DFT results

When Zn6As2PBr3 (No. 1) is calculated with PBEsol (remark: doubtful: the cell and its end members may not have kept one structure), the enthalpy of mixing ΔH_mix from the P2 end members Zn2AsBr and Zn2PBr is -2.865 meV atom⁻¹.